Calculated properties

α-cristobalite SiO2(101) with 4.9 single silanols per nm², reaction O-Hf(OMe)3* + H2S → O-Hf(OMe)2(SH)* + MeOH (co-reactant's ligand exchange; following O-H* + Hf(OMe)4 → O-Hf(OMe)3* + MeOH; the grafted Hf is bonded to one O and one OH of the surface), 1.63 nm² cell by RPBE//r²SCAN+rVV10 (remark: r2SCAN+rVV10 missed its lab check on barriers) → activation barrier (from the adsorbed state) 0.17 eV, transition-state energy (relative to the separated reactants) 0.33 eV, reverse barrier (from the adsorbed products) 0.36 eV, overall barrier (largest rise from any state to a later one, desorption included) 0.33 eV
Si(111), with one H on each top Si atom, etch step F2(g) → F (on a further H) + F (on a further Si), with the surface's Si-H parted, which frees HF (the first reaction of F2 near the Si-H end group's bond of (*Si)3SiH), 1.15 nm² cell by r²SCAN+rVV10 (remark: this method missed its lab check on barriers; another bond may react more easily; no saddle was found) → activation barrier (from the start of the path) 0.00 eV